{"compound": "(201)-oriented KPtGa6 surface", "space_group": "P4/mmm", "method": "DFT (r2SCAN)", "specific surface energy [J/m^2]": 0.74}
{"compound": "(10-14)-oriented LuScAs2 surface", "space_group": "R-3m", "method": "DFT (r2SCAN)", "specific surface energy [J/m^2]": 0.76}
{"compound": "BaCu2ThS4", "space_group": "C2/m", "system": "(001) surface", "method": "DFT (r2SCAN)", "specific surface energy [J/m^2]": 0.39}
{"compound": "LaAlN2", "space_group": "P4/nmm", "system": "(101) surface", "method": "r2SCAN+rVV10", "specific surface energy [J/m^2]": 1.61}
{"compound": "(01-18)-oriented ZnBeS2 surface", "space_group": "R3m", "method": "DFT (r2SCAN)", "specific surface energy [J/m^2]": 0.55}
{"compound": "(31-1)-oriented Pb3CdRu4O14 surface", "space_group": "C2", "method": "DFT (r2SCAN)", "specific surface energy [J/m^2]": 0.94}
{"compound": "NiAl2GeO6", "space_group": "Pna21", "system": "(120) surface", "method": "r2SCAN+U", "specific surface energy [J/m^2]": 1.58}
{"compound": "(331)-oriented ordered RuGa0.5Al0.5 surface", "space_group": "Fm-3m", "method": "DFT (r2SCAN)", "specific surface energy [J/m^2]": 2.43}
{"compound": "Ca2Ag17", "space_group": "R-3m", "system": "(10-11) surface", "method": "DFT (r2SCAN)", "specific surface energy [J/m^2]": 0.89}
{"compound": "(331)-oriented ScPt2Al surface", "space_group": "Fm-3m", "method": "DFT (r2SCAN)", "specific surface energy [J/m^2]": 1.39}
{"compound": "(312)-oriented Ni4Zn2AlGe surface", "space_group": "P4/mmm", "system": "spin-restricted", "method": "DFT (PBEsol)", "specific surface energy [J/m^2]": 1.77}
{"compound": "(100)-oriented Na3CuCdMo3O12 surface", "space_group": "Ia-3", "method": "DFT (r2SCAN)", "remark": "may be polar", "specific surface energy [J/m^2]": 0.64}
{"compound": "Zr2VAl3", "space_group": "R-3m", "system": "(11-20) surface", "method": "DFT (PBEsol)", "specific surface energy [J/m^2]": 2.00}
{"compound": "(110)-oriented ordered AlSb0.5As0.5 surface", "space_group": "I-42d", "method": "r2SCAN+rVV10", "specific surface energy [J/m^2]": 0.85}
{"compound": "MnAg5In2", "space_group": "Pmm2", "system": "(101) surface", "method": "DFT (r2SCAN)", "specific surface energy [J/m^2]": 0.93}
{"compound": "(110)-oriented pyrochlore iridate Y2Ir2O7 surface", "method": "DFT (r2SCAN)", "specific surface energy [J/m^2]": 1.68}